Computed values

HfO2 on SiO2/Si(001), O atom (bonded to 1 P at 1.63 Å and 1 Si at 1.65 Å with an angle of 153°; bonded to the added P; at the Si/SiO2 interface at the channel's lower face) at a Si dangling bond (backed by two Si and one O) with P in place of the Si (charge 0; 0.4 Å into the Si from the Si/SiO2 interface at the channel's lower face) in a stack; DFT-HSE06 (remark: one small model of the interface); intrinsic-atomic-orbital (IAO) charge of O (ground state): -0.86 e
SiO2/Si(111) stack, O atom (bonded to 2 Si at 1.62 to 1.67 Å with an angle of 137°; 3.2 Å from the defect's centre; 0.8 Å into the amorphous SiO2 from the interface) at interstitial H (charge -1; 2.4 Å into the amorphous SiO2 from the interface) in a stack; DFT-HSE06 (remark: one small model of the interface; a bond of the stack has broken); intrinsic-atomic-orbital (IAO) charge of O (ground state): -0.90 e
Hf0.5Zr0.5O2 on SiO2/Si(001), O atom (bonded to 2 Si at 1.63 Å with an angle of 167°; 4.5 Å from the defect's centre; 0.1 Å into the Si from the Si/SiO2 interface at the channel's lower face) at an O vacancy (charge 0; 1.7 Å into the amorphous SiO2 from the SiO2/Hf0.5Zr0.5O2 interface nearest the channel's lower face) in a stack; DFT-HSE06 (remark: one small model of the interface); intrinsic-atomic-orbital (IAO) charge of O (ground state): -0.92 e
HfO2 on InGaZnO4 (both amorphous), O atom (bonded to 1 Ga at 1.82 Å, 1 Hf at 2.01 Å and 1 In at 2.19 Å; 2.2 Å from the defect's centre; 0.9 Å into the amorphous InGaZnO4 from the interface) at an O vacancy (charge 0; 0.9 Å into the amorphous InGaZnO4 from the interface) in a stack; DFT-HSE06 (remark: one small model of the interface); intrinsic-atomic-orbital (IAO) charge of O (ground state): -0.77 e
ZrO2 on Al2O3 (both amorphous), O atom (bonded to 3 Al at 1.78 to 1.84 Å; 3.4 Å from the defect's centre; 4.6 Å into the amorphous Al2O3 from the other interface) at an O vacancy (charge +2; 5.2 Å into the amorphous Al2O3 from the interface) in a stack; DFT-HSE06 (remark: one small model of the interface; includes a wider rearrangement of the stack); intrinsic-atomic-orbital (IAO) charge of O (ground state): -0.89 e
HfO2/SiO2 on Si0.75Ge0.25(001) pseudomorphically strained to Si, O atom (bonded to 2 Si at 1.68 Å with an angle of 158°; 1.2 Å from the defect's centre; 0.5 Å into the Si0.75Ge0.25 from the Si0.75Ge0.25/SiO2 interface at the channel's upper face) at a Si vacancy (charge 0; 1.7 Å into the Si0.75Ge0.25 from the Si0.75Ge0.25/SiO2 interface at the channel's upper face) in a stack; DFT-HSE06 (remark: one small model of the interface; the alloy is an ordered stand-in; atoms move off their sites); intrinsic-atomic-orbital (IAO) charge of O (ground state): -0.89 e
nitrogen-containing SiO2 on the ±(0001) surfaces of 4H-SiC, O atom (bonded to 2 Si at 1.59 to 1.60 Å with an angle of 138°; 4.8 Å from the defect's centre; 5.1 Å into the amorphous SiO2 from the interface at the Si face (0001) of 4H-SiC) at an O vacancy (charge 0; 2.3 Å into the amorphous SiO2 from the interface at the C face (000-1) of 4H-SiC) in a stack; DFT-HSE06 (remark: one small model of the interface); intrinsic-atomic-orbital (IAO) charge of O (ground state): -0.93 e
HfO2 on InGa3Zn2O8 (both amorphous), O atom (bonded to 1 H at 0.97 Å and 2 Ga at 1.91 to 1.98 Å; bonded to the added H; 3.5 Å into the amorphous InGa3Zn2O8 from the interface) at an O vacancy with added 2 H (charge +2; 5.9 Å into the amorphous InGa3Zn2O8 from the interface) in a stack; DFT-HSE06 (remark: one small model of the interface; includes a wider rearrangement of the stack; atoms move off their sites; the passivant doesn't stay bonded at the defect); intrinsic-atomic-orbital (IAO) charge of O (ground state): -0.74 e
amorphous HfO2 on amorphous SiO2, added O atom (bonded to 4 Hf at 2.09 to 2.29 Å; 1.8 Å into the amorphous HfO2 from the interface) at interstitial O (charge 0; 1.8 Å into the amorphous HfO2 from the interface) in a stack; DFT-HSE06 (remark: one small model of the interface; includes a wider rearrangement of the stack; atoms move off their sites); intrinsic-atomic-orbital (IAO) charge of O (ground state): -0.82 e
GeO2/Ge(001) stack, O atom (bonded to 1 H at 0.99 Å and 2 Ge at 1.88 to 1.90 Å; bonded to the added H; 4.8 Å into the amorphous GeO2 from the interface) at interstitial H (charge +1; 3.8 Å into the amorphous GeO2 from the interface) in a stack; DFT-HSE06 (remark: one small model of the interface); intrinsic-atomic-orbital (IAO) charge of O (ground state): -0.71 e
HfO2/SiO2 on Si0.5Ge0.5(001) pseudomorphically strained to Si, O atom (bonded to 2 Si at 1.65 to 1.66 Å with an angle of 160°; 2.8 Å from the defect's centre; 2.4 Å into the amorphous SiO2 from the Si0.5Ge0.5/SiO2 interface at the channel's upper face) at a Si dangling bond (backed by one Ge, one O and one Si) with added OH (charge 0; 0.2 Å into the amorphous SiO2 from the Si0.5Ge0.5/SiO2 interface at the channel's upper face) in a stack; DFT-HSE06 (remark: one small model of the interface; the alloy is an ordered stand-in); intrinsic-atomic-orbital (IAO) charge of O (ground state): -0.91 e
nitrided SiO2 on Si0.75Ge0.25(110) coherently strained to Si, O atom (bonded to 2 Si at 1.62 to 1.63 Å with an angle of 133°; 1.6 Å from the defect's centre; 5.6 Å into the amorphous SiO2 from the interface) at a Si dangling bond (backed by three O) (charge 0; spin moment 1 μB; 6.1 Å into the amorphous SiO2 from the interface) in a stack; DFT-HSE06 (remark: one small model of the interface); intrinsic-atomic-orbital (IAO) charge of O (ground state): -0.91 e
ZrO2 on SiO2/Si(001), O atom (bonded to 2 Si at 1.61 to 1.64 Å with an angle of 140°; 3.5 Å from the defect's centre; 0.8 Å into the amorphous SiO2 from the Si/SiO2 interface at the channel's lower face) at a Si dangling bond (backed by three Si) (charge 0; spin moment 1 μB; 0.7 Å into the Si from the Si/SiO2 interface at the channel's lower face) in a stack; DFT-HSE06 (remark: one small model of the interface); intrinsic-atomic-orbital (IAO) charge of O (ground state): -0.90 e
HfO2 on InGaZn4O7 (both amorphous), O atom (bonded to 1 Ga at 1.88 Å and 3 Zn at 2.02 to 2.17 Å; 5.0 Å from the defect's centre; 5.8 Å into the amorphous InGaZn4O7 from the other interface) at an O vacancy (charge 0; 5.5 Å into the amorphous InGaZn4O7 from the interface) in a stack; DFT-HSE06 (remark: one small model of the interface); intrinsic-atomic-orbital (IAO) charge of O (ground state): -1.18 e
Al2O3/Si(001) stack, O atom (bonded to 2 Si at 1.72 to 1.75 Å and 1 Al at 1.99 Å; 5.5 Å from the defect's centre; 0.1 Å into the amorphous Al2O3 from the interface) at interstitial H (charge +1; 1.5 Å into the amorphous Al2O3 from the interface) in a stack; DFT-HSE06 (remark: one small model of the interface); intrinsic-atomic-orbital (IAO) charge of O (ground state): -0.83 e
amorphous HfO2/monolayer WSe2 stack, O atom (bonded to 3 Hf at 1.98 to 2.15 Å; 5.1 Å from the defect's centre; 3.3 Å into the amorphous HfO2 from the interface) at a Se vacancy with added 2 F (charge 0; 1.3 Å into the monolayer WSe2 from the interface) in a stack; HSE06 on HSE06+D3(BJ) geometries (remark: one small model of the interface); intrinsic-atomic-orbital (IAO) charge of O (ground state): -0.78 e